Tm3Ni2In4(11-21) surface (P-6) was studied in learned potential, on a structure that it relaxed and DFT didn't, where its N adsorption energy from a machine-learned potential (geometry optimized with that potential, not DFT) equals -1.47 eV, its O adsorption energy from a machine-learned potential (geometry optimized with that potential, not DFT) equals -2.39 eV and its E_ads(N) − E_ads(O) from an MLIP (MLIP-relaxed structure, no DFT relaxation) equals 0.92 eV.